First-principles data

Formula & Case & Method & Remark & Normal component of the zero-field polarization for the geometry of the film's central layers, measured from centrosymmetric cubic fluorite [μC cm⁻²] & Electric displacement field (D) at the film midplane [μC cm⁻²] & out-of-plane strain at the film centre with respect to bulk constrained to the same in-plane lattice [%] & Mean bulk cation–anion polar displacement along the out-of-plane direction [angstrom] \\
\hline
short-circuited W(110)/ZrO$_{2}$(001)/W(110) capacitor with a polar Pca2_1 film & 8 cation planes thick, bcc W strained to fit the film, abrupt single-domain model, polarization counted from cubic fluorite, with 1/2 F added for each outermost cation at its top interface, polarized away from the top interface & r²SCAN+rVV10 & not checked against measurements & 60.3 & 61.9 & -0.3 & 0.29 \\